Crystal, System, Method, Remark, Result
CCHCHCC/Ir(100), -, rev-vdW-DF2, -, shortest adsorbate-to-substrate C–Ir bond distance 1.86 Å; longest C-C bond length in the adsorbate 1.47 Å; C-H bond length of the adsorbed species 1.09 Å
Ga(CH3)3* on clean IrO2(110), "coverage 0.83 per nm², intact", r2SCAN+rVV10, "distant slab atoms move, so it may depend on the cell's size; the thin slab distorts; at best metastable, as a reacted form is lower in r2SCAN+rVV10", "shortest C(adsorbate)-Ir(surface) bond length 2.42 Å; shortest H(adsorbate)-Ir(surface) bond length 1.94 Å; largest C-H bond length change, adsorbed minus free molecule 0.040 Å; largest Ga-C bond length change, adsorbed minus free molecule -0.024 Å"